Simulation summary

| Compound | Symmetry | System | Functional | Result |
|---|---|---|---|---|
| HgLi₂O₄Si | No. 31 | bands: hse06, direction: fastest, kelvin: 600, field: 100, length: 50 | ensemble Monte Carlo (on r2SCAN's valleys corrected by HSE06) | average electron transit velocity for the first 50 nm traveled in a 100 kV/cm field at 600 K 0.37 10⁷ cm/s; μe along the field (Monte Carlo, 600 K) 41 cm² V⁻¹ s⁻¹ |
| CdCu₂S₄Si | No. 121 | temperature: 300 | Boltzmann equation in r2SCAN | orientationally averaged κ_lat at 300 K from r2SCAN 4.31 W/(m K); lattice thermal conductivity along the least conductive direction at 300 K (BTE, r2SCAN) 3.45 W/(m K); lattice thermal conductivity anisotropy ratio κ_max/κ_min at 300 K (BTE, r2SCAN) 1.37; mode-averaged phonon linewidth normalized by frequency at 300 K with the r2SCAN meta-GGA 3.4 %; fraction of the phonon thermal conductivity carried by interband tunneling at 300 K (r2SCAN BTE) 3.18 % |